Relaxed structures from a DFT study of interstitial O near the interface of amorphous HfO2 on amorphous InGaZn4O7

They can include metastable forms and reference structures, such as a clean host or a free molecule. Learned potentials proposed many of the starting structures, and made any amorphous part.

A periodic cell (Ga11Hf40In11O158Zn44, charge +2), relaxed in r2SCAN:
264
Lattice="11 0 0 0 11 0 0 0 26.5684" pbc="T T T"
O 4.497 8.707 0.255
O 6.782 8.801 0.533
O 0.032 7.176 0.585
O 2.982 6.503 0.669
In 1.441 2.411 0.896
O 9.532 9.478 0.89
Zn 7.559 6.722 1.05
O 5.579 8.284 1.127
Zn 0.055 10.712 1.05
Zn 5.44 1.852 1.334
O 6.163 5.419 1.335
O 5.317 10.981 1.4
O 1.296 4.409 1.462
O 1.843 9.92 1.467
Zn 2.635 8.233 1.606
In 7.696 10.463 1.652
Zn 4.419 5.898 2.028
O 10.801 1.463 2.089
Zn 3.441 10.891 2.096
Zn 10.13 7.943 2.195
O 2.681 1.713 2.463
O 5.338 3.197 2.599
O 8.876 3.942 2.742
Zn 6.927 4.214 2.708
O 8.473 7.071 2.675
O 7.727 1.166 2.854
O 3.965 7.618 2.943
Ga 9.256 2.183 2.962
Zn 1.438 5.067 3.221
Zn 5.332 8.733 3.592
O 6.982 9.661 3.579
Zn 1.011 1.72 3.698
O 3.43 5.26 3.652
O 0.143 6.441 3.682
In 3.7 3.118 3.8
O 10.258 9.115 3.93
O 4.157 10.422 3.973
In 9.041 5.639 4.114
Zn 6.04 0.399 4.198
O 1.678 3.418 4.439
O 10.059 1.8 4.647
O 7.064 4.864 4.593
Ga 3.457 6.865 4.72
O 2.168 8.341 4.677
Zn 8.297 8.804 4.717
Ga 0.396 7.896 4.791
Zn 10.251 10.874 4.783
O 5.059 2.035 5.031
O 1.374 0.253 5.095
Ga 2.829 10.003 5.166
O 5.11 7.513 5.429
Zn 6.382 3.355 5.501
O 8.277 7.147 5.666
Zn 1.044 4.645 5.896
O 10.054 4.928 5.864
Zn 6.508 6.163 6.028
O 8.928 10.288 6.103
Zn 9.609 3.039 6.178
O 2.438 6.045 6.236
O 6.116 10.834 6.237
Ga 1.226 1.367 6.618
O 0.095 7.859 6.598
Zn 4.736 1.187 6.738
O 7.801 2.399 6.719
Zn 5.413 9.005 6.73
Ga 7.745 0.478 6.915
O 5.383 4.581 6.852
O 3.43 9.544 6.878
O 0.524 3.013 6.959
In 9.463 6.539 7.341
O 2.895 1.14 7.374
Zn 10.311 9.539 7.437
Zn 3.723 5.242 7.545
O 0.053 0.365 7.642
Zn 1.923 7.597 7.62
O 7.674 5.489 7.997
O 6.351 8.309 8.295
O 5.267 2.008 8.445
In 6.606 3.651 8.405
Ga 2.704 10.469 8.443
O 7.713 0.253 8.721
Zn 0.672 3.893 8.749
O 10.762 5.6 8.722
O 1.401 9.158 8.735
O 3.455 6.912 8.819
O 9.416 8.373 8.758
O 2.639 4.15 8.888
Zn 3.349 2.348 9.167
Ga 0.244 0.944 9.401
Zn 4.653 8.352 9.417
Zn 5.762 0.569 9.631
In 6.772 6.452 9.603
O 4.214 10.249 9.581
O 2.049 0.782 9.788
O 10.677 2.609 9.804
In 7.73 9.344 9.785
O 5.352 4.904 9.99
In 10.973 8.972 10.342
Zn 8.299 1.364 10.402
O 7.386 3.128 10.391
O 10.11 10.899 10.35
In 3.305 5.524 10.456
Ga 10.321 5.94 10.456
O 6.081 8.015 10.815
O 8.469 6.137 10.869
O 4.105 2.095 10.996
O 0.6 7.128 11.034
O 6.934 10.996 11.077
Zn 5.596 3.364 11.344
O 8.967 8.884 11.493
In 3.338 10.997 11.506
Zn 8.45 4.278 11.617
O 10.452 4.57 11.706
Zn 10.794 2.641 11.761
O 1.592 9.804 11.882
O 2.311 4.6 12.07
O 3.739 6.918 12.059
Zn 2.096 7.973 12.167
Zn 9.414 10.654 12.229
O 9.103 1.622 12.274
Zn 2.779 2.674 12.38
Zn 8.327 7.401 12.538
Ga 5.195 7.971 12.543
O 4.726 9.755 12.557
Zn 6.389 10.802 12.925
O 1.046 1.836 12.954
O 5.16 4.027 13.136
Zn 0.581 5.464 13.067
O 3.736 0.964 13.424
O 6.564 7.044 13.389
O 8.201 4.128 13.543
Zn 3.507 5.13 13.598
Zn 1.051 10.89 13.674
O 6.56 1.632 13.76
Ga 8.288 2.296 13.842
O 1.403 7.139 13.759
Zn 6.5 5.103 13.949
O 9.575 6.682 13.865
O 10.222 9.998 13.856
Zn 10.762 8.15 14.31
O 7.17 9.604 14.262
O 2.975 3.223 14.39
O 10.948 4.29 14.626
Zn 4.088 10.28 14.576
Hf 4.827 2.248 14.657
O 4.529 8.232 14.704
O 2.191 9.747 14.852
Hf 1.153 2.712 14.967
O 9.328 1.55 15.164
Hf 9.296 5.282 15.326
Hf 8.75 10.348 15.346
O 3.127 5.78 15.402
Hf 2.589 7.738 15.399
Hf 6.514 7.864 15.502
O 0.994 0.881 15.592
O 7.274 5.917 15.587
O 4.77 0.702 15.996
O 5.134 3.791 16.009
O 0.654 7.968 16.142
O 8.478 8.368 16.092
O 8.21 3.787 16.218
O 7.539 0.484 16.52
O 10.255 10.028 16.603
O 1.848 3.33 16.799
Hf 1.319 10.299 16.847
O 5.383 6.58 16.997
O 5.882 9.114 16.997
Hf 3.406 4.644 17.069
O 9.822 6.048 17.12
Hf 8.742 2.083 17.192
O 2.906 8.798 17.171
Hf 6.602 4.735 17.342
Hf 10.097 8.064 17.435
Hf 5.85 0.077 17.639
O 10.264 3.53 18.042
O 1.952 0.709 18.08
Hf 4.468 7.942 18.166
O 10.158 1.054 18.285
O 7.249 2.878 18.304
O 2.964 6.231 18.268
Hf 0.92 2.32 18.498
O 4.888 4.275 18.472
O 0.32 9.423 18.638
O 7.684 5.855 18.74
O 8.745 8.684 18.896
O 7.496 0.292 18.985
O 4.742 9.888 18.962
O 5.09 1.504 19.2
O 2.318 3.802 19.223
Hf 9.574 5.112 19.153
O 0.309 6.884 19.326
Hf 9.369 10.621 19.54
O 5.613 7.392 19.808
Hf 1.873 5.707 20.019
Hf 4.184 3.238 20.058
Hf 7.655 7.632 20.205
Hf 7.203 1.996 20.265
O 8.643 3.652 20.355
Hf 1.06 8.777 20.353
O 0.625 2.013 20.515
Hf 4.353 10.98 20.545
O 2.773 7.601 20.564
O 2.395 10.316 20.56
O 10.956 4.687 20.713
O 8.971 1.131 20.828
O 9.013 6.412 20.889
O 10.878 10.361 21.045
O 5.901 3.428 21.086
O 3.599 5.06 21.142
O 3.331 1.68 21.19
O 8.372 9.521 21.291
O 6.172 0.522 21.411
Hf 9.993 2.747 21.546
Hf 4.685 7.392 21.639
Hf 1.57 0.724 21.812
O 4.735 9.434 21.868
O 6.74 7.941 22.093
O 10.923 8.024 22.089
O 1.397 6.014 22.297
Hf 10.254 5.895 22.395
Hf 6.688 9.992 22.587
O 7.888 2.562 22.666
O 5.71 5.913 22.71
Hf 6.554 4.096 22.918
Hf 9.907 9.907 22.85
O 10.828 1.165 22.951
O 1.784 3.347 23.022
O 1.618 9.767 23.005
Hf 2.99 4.799 23.089
O 10.306 3.959 23.178
O 3.522 7.211 23.341
O 8.27 5.529 23.361
Hf 1.503 7.773 23.481
O 8.276 10.916 23.542
O 4.621 3.563 23.6
O 2.321 1.035 23.78
O 8.786 8.345 23.86
Hf 7.112 7.096 24.065
O 5.699 0.778 24.26
O 6.031 8.983 24.418
Hf 0.504 2.543 24.478
O 0.004 6.768 24.518
Hf 7.793 1.576 24.596
Hf 3.952 2.01 24.762
O 10.843 9.614 24.754
O 7.159 3.63 24.935
Zn 9.103 4.265 24.88
O 2.497 5.653 24.919
Hf 1.833 10.489 25.01
O 9.541 2.164 25.116
O 5.631 6.243 25.319
O 2.347 8.513 25.27
Hf 3.868 7.117 25.455
O 2.287 2.918 25.632
O 10.912 4.196 25.711
Hf 9.84 8.093 25.672
O 3.659 0.112 25.766
Hf 5.595 10.422 25.846
O 8.287 6.793 25.853
O 0.757 0.854 26.089
Zn 5.895 4.442 26.21
O 7.333 0.423 26.3
O 4.944 2.757 26.318
Hf 1.08 5.615 26.426

A periodic cell (Ga11Hf40In11O158Zn44, charge +2), relaxed in r2SCAN:
264
Lattice="11 0 0 0 11 0 0 0 26.5684" pbc="T T T"
O 4.827 8.538 0.276
O 3.031 6.586 0.63
O 0.265 7.355 0.649
O 6.248 8.591 0.725
In 1.353 2.587 0.828
O 9.536 9.47 0.905
Zn 0.03 10.782 0.959
O 1.864 9.982 1.222
O 6.063 5.422 1.315
Zn 7.242 6.91 1.312
Zn 5.829 1.79 1.454
O 1.386 4.557 1.489
O 5.271 10.906 1.455
Zn 2.601 8.283 1.552
In 7.828 10.501 1.629
Zn 3.328 0.102 1.925
O 10.775 1.562 1.992
Zn 4.352 5.965 2.021
Zn 10.163 7.928 2.2
O 7.71 1.433 2.37
O 2.569 1.83 2.413
O 5.314 3.192 2.61
O 8.837 4.105 2.7
Zn 6.862 4.269 2.733
Ga 9.24 2.34 2.799
O 8.404 7.267 2.757
Zn 5.255 9.215 2.772
O 4.073 7.758 2.874
Zn 1.401 5.173 3.263
O 6.973 9.883 3.507
O 3.401 5.379 3.65
Zn 0.941 1.805 3.664
In 3.644 3.181 3.744
O 0.056 6.515 3.664
O 10.234 9.182 3.904
O 4 10.547 3.871
In 8.98 5.714 4.137
Zn 5.779 0.334 4.35
O 1.639 3.496 4.423
O 9.935 1.862 4.517
O 7.023 4.897 4.613
O 2.14 8.375 4.552
Zn 8.211 8.787 4.575
Ga 3.523 6.991 4.678
Zn 10.163 10.942 4.738
Ga 0.362 7.961 4.783
O 4.966 2.065 5.04
O 1.289 0.314 5.055
Ga 2.751 10.047 5.105
Zn 6.31 3.378 5.494
O 8.242 7.204 5.659
O 5.026 7.411 5.655
Zn 1.007 4.691 5.917
O 10.01 4.966 5.857
Zn 9.54 3.071 6.11
Zn 6.479 6.162 6.102
O 8.851 10.344 6.054
O 2.365 6.107 6.233
O 6.014 10.85 6.3
Ga 1.173 1.379 6.61
O 0.061 7.927 6.58
O 7.744 2.418 6.694
Zn 5.343 8.993 6.732
Zn 4.666 1.276 6.778
O 3.33 9.57 6.821
Ga 7.679 0.504 6.909
O 0.445 3.019 6.918
O 5.318 4.523 6.875
In 9.43 6.581 7.333
O 2.83 1.169 7.382
Zn 10.203 9.578 7.382
Zn 3.679 5.3 7.497
O 0.03 0.354 7.643
Zn 1.923 7.64 7.585
O 7.601 5.536 7.955
O 6.331 8.35 8.317
In 6.559 3.668 8.417
Ga 2.667 10.485 8.43
O 5.224 2.022 8.486
O 7.689 0.275 8.715
Zn 0.626 3.898 8.72
O 10.695 5.596 8.711
O 9.387 8.398 8.737
O 3.45 6.922 8.824
O 1.416 9.146 8.762
O 2.591 4.169 8.874
Zn 3.3 2.375 9.194
Ga 0.219 0.944 9.399
Zn 4.628 8.367 9.43
Zn 5.739 0.565 9.629
In 6.736 6.471 9.606
O 4.186 10.264 9.563
O 2.022 0.791 9.796
O 10.656 2.611 9.8
In 7.704 9.358 9.783
O 5.332 4.91 10.006
In 10.952 8.967 10.308
O 10.087 10.894 10.343
Zn 8.28 1.374 10.397
O 7.366 3.137 10.389
In 3.278 5.53 10.444
Ga 10.295 5.936 10.452
O 6.053 8.021 10.832
O 8.441 6.133 10.861
O 4.074 2.107 11.012
O 0.573 7.128 11.025
O 6.916 0.004 11.074
Zn 5.574 3.369 11.349
In 3.32 0.003 11.505
O 8.949 8.88 11.482
Zn 8.431 4.277 11.62
O 10.434 4.569 11.705
Zn 10.787 2.64 11.761
O 1.578 9.811 11.891
O 2.3 4.604 12.076
O 3.718 6.913 12.068
Zn 2.075 7.976 12.15
Zn 9.412 10.647 12.22
O 9.094 1.618 12.268
Zn 2.762 2.679 12.397
Zn 8.312 7.398 12.53
Ga 5.171 7.969 12.555
O 4.71 9.76 12.559
Zn 6.38 10.797 12.922
O 1.03 1.845 12.974
O 5.156 4.025 13.149
Zn 0.581 5.454 13.056
O 3.728 0.968 13.435
O 6.553 7.038 13.392
O 8.202 4.121 13.549
Zn 3.503 5.137 13.603
O 1.395 7.135 13.749
Zn 1.045 10.898 13.68
O 6.558 1.626 13.765
Ga 8.287 2.289 13.839
O 9.561 6.683 13.862
O 10.217 9.998 13.852
Zn 6.501 5.096 13.955
Zn 10.754 8.148 14.293
O 7.169 9.6 14.26
O 2.977 3.231 14.402
O 10.958 4.294 14.633
Zn 4.084 10.284 14.576
Hf 4.827 2.248 14.663
O 4.526 8.226 14.697
O 2.188 9.755 14.861
Hf 1.162 2.72 14.99
O 9.329 1.543 15.161
Hf 9.304 5.281 15.328
Hf 8.748 10.349 15.342
O 3.126 5.782 15.425
Hf 2.58 7.737 15.382
Hf 6.519 7.855 15.49
O 0.993 0.889 15.614
O 7.284 5.908 15.591
O 4.777 0.697 16.001
O 5.147 3.785 16.024
O 0.647 7.963 16.13
O 8.476 8.363 16.089
O 8.234 3.782 16.233
O 7.546 0.485 16.526
O 10.252 10.025 16.599
O 1.868 3.33 16.825
Hf 1.317 10.291 16.85
O 5.396 6.557 16.995
O 5.885 9.105 16.982
Hf 3.425 4.649 17.095
O 9.83 6.04 17.127
Hf 8.769 2.071 17.194
O 2.902 8.767 17.168
Hf 6.623 4.723 17.35
Hf 10.088 8.056 17.416
Hf 5.859 0.068 17.64
O 1.966 0.683 18.098
O 10.283 3.519 18.079
Hf 4.485 7.932 18.145
O 10.177 1.035 18.292
O 7.282 2.863 18.317
O 3.001 6.218 18.33
Hf 0.939 2.297 18.523
O 4.917 4.258 18.49
O 0.322 9.392 18.633
O 7.71 5.838 18.763
O 8.761 8.66 18.906
O 4.736 9.872 18.95
O 7.516 0.258 18.99
O 5.113 1.478 19.195
Hf 9.596 5.097 19.186
O 2.337 3.775 19.257
O 0.336 6.836 19.362
Hf 9.388 10.6 19.56
O 5.643 7.402 19.79
Hf 4.219 3.208 20.072
Hf 1.892 5.66 20.075
Hf 7.686 7.617 20.217
Hf 7.234 1.971 20.257
Hf 1.065 8.742 20.347
O 8.658 3.64 20.404
O 0.637 1.982 20.537
Hf 4.366 10.945 20.547
O 2.409 10.273 20.596
O 2.764 7.567 20.653
O 9.002 1.118 20.825
O 10.965 4.659 20.766
O 9.035 6.399 20.931
O 5.929 3.356 21.117
O 10.895 10.314 21.063
O 3.352 1.643 21.183
O 3.64 5.017 21.17
O 8.416 9.492 21.324
O 6.196 0.491 21.394
Hf 10.016 2.723 21.593
Hf 4.708 7.354 21.604
Hf 1.596 0.698 21.839
O 4.743 9.409 21.882
O 6.75 7.968 22.099
O 10.992 7.952 22.097
O 1.448 5.933 22.342
Hf 10.287 5.864 22.437
O 5.816 5.86 22.58
Hf 6.686 10.027 22.631
O 7.939 2.483 22.699
Hf 6.619 4.033 22.948
Hf 9.975 9.803 22.879
O 10.86 1.145 22.973
O 1.825 3.266 22.995
Hf 3.042 4.712 23.121
O 1.539 9.748 23.052
O 10.348 3.939 23.249
O 3.626 7.13 23.334
O 8.297 5.468 23.397
Hf 1.631 7.733 23.447
O 4.685 3.503 23.633
O 8.354 10.816 23.592
O 2.4 0.96 23.8
Hf 7.106 7.037 23.929
O 8.913 8.148 23.864
O 5.786 0.596 24.202
Hf 0.589 2.493 24.479
O 6.072 8.865 24.455
Hf 7.86 1.511 24.617
O 0.204 6.756 24.578
Hf 4.051 1.932 24.821
O 7.197 3.533 24.938
O 10.86 9.574 24.868
Zn 9.179 4.229 25.012
O 2.645 5.587 24.957
Hf 1.866 10.447 25.066
O 9.581 2.163 25.167
O 5.703 6.075 25.192
O 2.504 8.49 25.213
Hf 4.02 7.086 25.429
O 2.453 2.851 25.627
Hf 9.922 8.007 25.705
O 3.719 0.046 25.792
O 0.149 4.082 25.803
Hf 5.614 10.305 25.868
O 0.793 0.899 26.047
O 9.134 5.973 26.117
O 8.055 7.008 26.057
Zn 5.94 4.33 26.222
O 7.368 0.255 26.285
O 5.164 2.53 26.361
Hf 1.177 5.707 26.406

A periodic cell (Ga11Hf40In11O158Zn44, charge +2), relaxed in r2SCAN:
264
Lattice="11 0 0 0 11 0 0 0 26.5684" pbc="T T T"
O 4.711 8.58 0.224
O 2.968 6.59 0.634
O 0.011 7.157 0.562
O 6.146 8.558 0.586
Zn 7.107 6.813 0.825
In 1.491 2.466 0.864
O 9.545 9.459 0.909
Zn 0.018 10.773 0.987
O 6.022 5.336 1.339
O 1.893 9.981 1.285
Zn 5.965 1.807 1.404
O 1.364 4.465 1.434
O 5.375 10.953 1.375
Zn 2.797 8.363 1.563
In 7.628 10.309 1.694
Zn 3.493 0 1.982
O 10.875 1.536 2.029
Zn 4.327 5.967 1.977
O 7.843 1.346 2.173
Zn 10.194 7.98 2.167
O 8.431 6.965 2.412
O 2.68 1.758 2.455
O 8.882 4.058 2.724
Zn 6.914 4.272 2.72
Ga 9.28 2.276 2.754
O 5.51 2.996 2.825
O 4.11 7.711 2.894
O 7.644 8.162 2.852
Zn 1.36 5.125 3.196
O 3.384 5.339 3.599
O 0.029 6.499 3.63
Zn 5.468 8.821 3.551
Zn 0.994 1.761 3.682
In 3.676 3.188 3.711
O 6.86 10.15 3.786
O 10.222 9.151 3.902
O 4.008 10.461 3.942
In 9.011 5.662 4.16
Zn 5.639 0.512 4.393
O 1.635 3.487 4.381
O 9.925 1.834 4.514
O 2.122 8.335 4.542
O 7.035 4.931 4.607
Ga 3.482 6.933 4.671
Zn 8.191 8.941 4.748
Zn 10.159 10.927 4.725
Ga 0.343 7.933 4.775
O 1.272 0.279 5.083
Ga 2.716 10.002 5.132
O 4.842 2.145 5.179
O 5.109 7.574 5.431
Zn 6.275 3.417 5.471
O 8.294 7.205 5.615
Zn 1.045 4.662 5.887
O 10.044 4.954 5.874
Zn 9.549 3.049 6.089
Zn 6.499 6.223 6.07
O 8.864 10.36 6.104
O 2.427 6.094 6.195
O 5.957 10.893 6.398
Ga 1.162 1.357 6.628
O 0.086 7.918 6.583
O 7.725 2.44 6.684
Zn 5.303 9.037 6.769
Ga 7.651 0.524 6.922
Zn 4.639 1.292 6.879
O 0.469 3.015 6.907
O 5.348 4.635 6.862
O 3.265 9.48 6.859
In 9.45 6.582 7.337
O 2.803 1.115 7.419
Zn 10.246 9.576 7.428
Zn 3.677 5.284 7.534
Zn 1.957 7.693 7.567
O 0.001 0.375 7.668
O 7.632 5.557 7.96
O 6.308 8.333 8.297
In 6.577 3.7 8.398
O 5.209 2.088 8.541
Ga 2.641 10.477 8.474
O 7.678 0.298 8.73
Zn 0.614 3.895 8.711
O 10.707 5.599 8.716
O 9.37 8.396 8.74
O 3.432 6.941 8.813
O 1.357 9.169 8.776
O 2.585 4.175 8.876
Zn 3.273 2.385 9.245
Ga 0.208 0.949 9.425
Zn 4.626 8.37 9.452
In 6.75 6.482 9.608
O 4.178 10.271 9.573
Zn 5.725 0.601 9.658
O 2.01 0.805 9.837
O 10.648 2.621 9.804
In 7.694 9.376 9.786
O 5.326 4.936 9.993
In 10.928 8.969 10.349
Zn 8.271 1.392 10.406
O 7.364 3.159 10.382
In 3.27 5.55 10.448
O 10.069 10.901 10.358
Ga 10.299 5.935 10.456
O 6.069 8.042 10.827
O 8.446 6.139 10.865
O 4.077 2.108 11.038
O 0.571 7.128 11.037
O 6.909 0.016 11.085
Zn 5.571 3.392 11.337
In 3.312 0.005 11.531
O 8.938 8.888 11.488
Zn 8.431 4.284 11.624
O 10.434 4.571 11.708
Zn 10.778 2.646 11.769
O 1.567 9.812 11.897
O 3.723 6.947 12.032
O 2.303 4.615 12.075
Zn 2.075 7.983 12.158
Zn 9.393 10.659 12.235
O 9.084 1.628 12.274
Zn 2.753 2.686 12.4
Zn 8.316 7.401 12.537
Ga 5.177 7.978 12.563
O 4.715 9.767 12.559
Zn 6.38 10.803 12.935
O 1.026 1.841 12.967
O 5.149 4.029 13.142
Zn 0.572 5.463 13.061
O 6.556 7.034 13.385
O 3.715 0.957 13.452
O 8.195 4.122 13.548
Zn 3.495 5.121 13.614
Zn 1.04 10.891 13.687
O 6.553 1.631 13.772
O 1.406 7.131 13.751
O 10.216 9.99 13.849
Ga 8.282 2.292 13.855
O 9.574 6.674 13.852
Zn 6.493 5.095 13.953
Zn 10.759 8.141 14.301
O 7.172 9.594 14.255
O 2.968 3.225 14.393
O 10.951 4.284 14.623
Zn 4.085 10.278 14.588
Hf 4.82 2.243 14.666
O 4.531 8.219 14.683
O 2.19 9.742 14.858
Hf 1.151 2.71 14.984
O 9.335 1.537 15.162
Hf 9.297 5.271 15.319
Hf 8.753 10.334 15.345
O 3.127 5.772 15.424
Hf 2.59 7.727 15.388
Hf 6.523 7.849 15.494
O 0.993 0.875 15.604
O 7.28 5.899 15.586
O 4.774 0.695 16.004
O 5.139 3.78 16.02
O 0.658 7.95 16.127
O 8.485 8.345 16.075
O 8.226 3.768 16.22
O 7.545 0.475 16.513
O 10.257 10.008 16.598
O 1.866 3.318 16.811
Hf 1.322 10.282 16.846
O 5.397 6.562 16.989
O 5.889 9.101 16.98
Hf 3.42 4.639 17.097
O 9.831 6.023 17.112
Hf 8.761 2.062 17.199
O 2.911 8.77 17.165
Hf 6.622 4.714 17.345
Hf 10.106 8.036 17.421
Hf 5.862 0.065 17.638
O 1.975 0.678 18.085
O 10.285 3.507 18.054
Hf 4.485 7.925 18.153
O 10.184 1.028 18.278
O 7.274 2.867 18.313
O 2.995 6.219 18.307
Hf 0.943 2.29 18.505
O 4.918 4.261 18.486
O 0.336 9.384 18.623
O 7.713 5.835 18.745
O 8.759 8.653 18.876
O 7.522 0.278 18.974
O 4.753 9.867 18.952
O 5.116 1.479 19.198
O 2.348 3.779 19.231
Hf 9.608 5.088 19.164
O 0.323 6.83 19.317
Hf 9.388 10.589 19.537
O 5.629 7.361 19.788
Hf 4.217 3.208 20.066
Hf 1.883 5.668 20.054
Hf 7.682 7.587 20.182
Hf 7.234 1.971 20.27
Hf 1.085 8.754 20.341
O 8.666 3.628 20.373
O 0.655 1.98 20.515
Hf 4.381 10.944 20.549
O 2.768 7.559 20.624
O 2.424 10.282 20.596
O 10.979 4.656 20.727
O 9.001 1.105 20.819
O 9.03 6.376 20.916
O 10.904 10.33 21.03
O 5.922 3.376 21.118
O 3.367 1.649 21.188
O 3.631 5.018 21.172
O 8.402 9.484 21.259
O 6.202 0.485 21.403
Hf 10.026 2.716 21.553
Hf 4.725 7.325 21.625
Hf 1.609 0.712 21.835
O 4.772 9.38 21.843
O 6.775 7.896 22.061
O 10.991 7.969 22.055
O 1.426 5.936 22.328
Hf 10.269 5.87 22.428
Hf 6.728 9.945 22.556
O 7.924 2.504 22.689
O 5.781 5.858 22.694
Hf 9.975 9.849 22.843
O 10.866 1.142 22.951
O 1.8 3.251 22.97
Hf 6.586 4.024 22.96
O 1.553 9.745 23.038
Hf 3.002 4.7 23.107
O 10.347 3.922 23.187
O 3.585 7.177 23.332
O 8.317 5.454 23.435
Hf 1.576 7.726 23.446
O 8.326 10.851 23.506
O 4.655 3.513 23.662
O 2.39 0.977 23.804
O 8.887 8.246 23.767
Hf 7.155 7.064 24.019
O 5.736 0.718 24.269
O 6.071 8.904 24.375
Hf 0.546 2.494 24.478
O 0.066 6.764 24.523
Hf 7.825 1.452 24.619
Hf 4.027 1.937 24.846
O 10.811 9.669 24.815
Zn 9.137 4.132 24.877
O 2.556 5.62 24.912
O 7.182 3.523 24.97
O 9.569 2.106 25.121
Hf 1.846 10.455 25.052
O 2.392 8.478 25.235
O 5.68 6.147 25.314
Hf 3.938 7.096 25.419
O 2.368 2.921 25.603
O 10.966 4.153 25.718
Hf 9.86 8.106 25.667
O 3.679 0.061 25.801
Hf 5.599 10.311 25.847
O 8.204 6.996 25.87
O 0.792 0.898 26.063
O 7.413 0.137 26.223
Zn 5.857 4.325 26.186
O 5.036 2.596 26.447
Hf 1.1 5.643 26.38
